With r²SCAN, we obtain for Cd₆S₂Se₃Te (P3m1) a hole mass (harmonic mean over directions) of 0.305 m_e.